DFT results

Formula; Symmetry; Case; Theory; Remark; Result
Sn2GeSiO8; C2/m; -; r²SCAN; -; static dielectric constant 12.6
post-perovskite MgGeO3; -; +0.5% biaxial strain in the (100) plane; TPSS; -; "total energy per atom referenced to zero strain 0.493 meV/atom; mean in-plane normal stress in the tension-positive convention 2.156 GPa"
Li3Sb; Fm-3m; -; HSE; without LO-TO splitting; highest optical phonon frequency at Γ 341 cm-1
cubic antiperovskite Sr3GeO; -; on the lattice of Sr3SnO; HISS+SOC; -; theoretical bandgap 0.45 eV
scheelite HfGeO4; -; +1.2% biaxial strain in the (001) plane; LDA; -; theoretical bandgap 4.08 eV
half-Heusler ZrNiGe; -; -; GGA-PBEsol; -; effective mass of electrons 0.64 mₑ
strontium calcium selenide (Sr3CaSe8); P2; -; OFR2; doubtful; effective mass of electrons 0.15 mₑ
Zr-Ti-Cu-Ga compound ZrTi2CuGa2; I4/mmm; -; HSE; -; formation enthalpy -0.35 eV per atom
Al-La-Sn compound AlLaSn; P6_3/mmc; -; optB88-vdW; doubtful: it includes the strain energy of another functional's geometry; formation enthalpy -0.57 eV per atom
K2MgGeS4; I-42m; -; r2SCAN+D3(BJ)-ATM; without LO-TO splitting; highest optical phonon frequency at Γ 406 cm-1
Nb-Rh-Hg compound NbRh2Hg; I4/mmm; +2% biaxial strain in the (001) plane; HSE; -; "density of states within about 0.2 eV of the Fermi energy 0.337 states/eV per atom; average Fermi velocity 6.368 10⁵ m/s; total energy per atom referenced to zero strain 8.169 meV/atom; mean in-plane normal stress in the tension-positive convention 3.934 GPa"
GeSe2; I-42d; +1.5% biaxial strain in the (110) plane; r²SCAN; -; "total energy per atom referenced to zero strain 1.485 meV/atom; mean in-plane normal stress in the tension-positive convention 0.562 GPa"
ZnTlAlSeS2Te; P1; -; GGA-PBEsol; -; "hole eff. mass (directional harmonic avg.) 0.210 mₑ; isotropic shear modulus μ (Hill approximation) 18.73 GPa; Hill-averaged Young's modulus 48.22 GPa; ω_max(Γ) of the simulation cell 419.5 cm-1; mixing enthalpy with respect to P1 ZnTlAlSe3Te and P1 ZnTlAlS3Te -0.622 meV/atom; Poisson's ratio νH in the Hill approximation 0.287"
ScAgSeTe; R-3m; at 1 GPa; HSE; -; theoretical bandgap 1.75 eV
Ba-Zn-Ag compound BaZnAg3; I4mm; -; r2SCAN+SOC; -; V/N 23.9 Å^3/atom
Zr4AsC2S; P-6m2; -; AM05; -; density of states within about 0.2 eV of the Fermi energy 0.410 states/eV per atom